Calculated properties

r2SCAN+rVV10 run on Li-Al co-doped wurtzite ZnO with 8.33% Li and 8.33% Al on the cation sites, zero pressure, one Zn40Li4Al4O48 SQS (remark: not checked against measurements) finished: k_t² = 9.0 %
HSE run on wurtzite AlN alloyed with In at 16.7% of cation sites, where In-containing and In-free basal cation planes alternate, Al40In8N48 supercell, zero stress (remark: the same calculation in r2SCAN+rVV10 missed its lab check) finished: k_t² = 5.4 %
r²SCAN run on wurtzite GaN alloyed with La at 33.3% of the cation sites, (0001)-oriented film at -2% biaxial strain, single Ga32La16N48 special quasirandom structure (remark: not checked against measurements; functionals disagree widely) finished: k_t² = 0.1 %
GGA-PBEsol run on wurtzite Al0.75Sc0.25N doped with Mg on 6.25% of cation sites and charge-compensated by vacancies on 2.08% of the N sites, zero pressure, one Al33Sc12Mg3N47 SQS (remark: the same calculation in r2SCAN+rVV10 missed its lab check) finished: k_t² = 21.6 %
r2SCAN+rVV10 run on wurtzite GaN alloyed with Lu at 33.3% of the cation sites, (0001)-oriented film at +3% biaxial strain, single Ga32Lu16N48 special quasirandom structure (remark: not checked against measurements) finished: k_t² = 19.8 %
r²SCAN run on Ti/C co-substituted wurtzite Al0.67Sc0.33N (4.17% of cation sites Ti, 4.17% of anion sites C), zero pressure, one Al30Sc16Ti2C2N46 SQS (remark: the same calculation in r2SCAN+rVV10 missed its lab check) finished: k_t² = 21.0 %
GGA-PBEsol run on wurtzite AlN alloyed with In at 41.7% of the cation sites, zero pressure, one Al28In20N48 SQS (remark: the same calculation in r2SCAN+rVV10 missed its lab check) finished: k_t² = 5.0 %
r²SCAN run on wurtzite GaN with Li on 8.33% of the cation sites and P on 8.33% of the cation sites, stress-free, one quasi-random Ga40Li4P4N48 cell (remark: not checked against measurements; functionals disagree widely) finished: k_t² = 0.3 %
LDA run on wurtzite AlN:Sc with 16.7% cation substitution and Sc columns running along the c axis, Al40Sc8N48 supercell, zero stress (remark: the same calculation in r2SCAN+rVV10 missed its lab check) finished: k_t² = 14.2 %
r²SCAN run on wurtzite GaN alloyed with Sb at 25% of the cation sites, zero pressure, one Ga36Sb12N48 SQS (remark: not checked against measurements; functionals disagree widely) finished: k_t² = 0.2 %
r²SCAN run on Sr-Sn co-doped wurtzite AlN with 12.5% Sr and 12.5% Sn on the cation sites, zero pressure, one Al36Sr6Sn6N48 SQS (remark: the same calculation in r2SCAN+rVV10 missed its lab check) finished: k_t² = 3.9 %
r²SCAN run on Ca/O co-substituted wurtzite AlN (2.08% of cation sites Ca, 2.08% of anion sites O), zero pressure, one Al47CaN47O SQS (remark: the same calculation in r2SCAN+rVV10 missed its lab check) finished: k_t² = 7.0 %
r²SCAN run on Zn-Zr co-doped wurtzite AlN with 8.33% Zn and 8.33% Zr on the cation sites, (0001)-oriented film at 0% biaxial strain, single Al40Zn4Zr4N48 special quasirandom structure (remark: the same calculation in r2SCAN+rVV10 missed its lab check) finished: k_t² = 7.9 %
GGA-PBEsol run on wurtzite GaN alloyed with In at 8.33% of the cation sites, (0001)-oriented film at +2% biaxial strain, single Ga44In4N48 special quasirandom structure (remark: not checked against measurements) finished: k_t² = 3.0 %
r²SCAN run on wurtzite Al0.67Sc0.33N alloyed with La at 16.7% of the cation sites, zero pressure, one Al24Sc16La8N48 SQS (remark: the same calculation in r2SCAN+rVV10 missed its lab check) finished: k_t² = 12.0 %
r2SCAN+rVV10 run on wurtzite Ga0.75Sc0.25N alloyed with Gd at 4.17% of the cation sites, zero pressure, one Ga34Sc12Gd2N48 SQS (remark: not checked against measurements) finished: k_t² = 8.9 %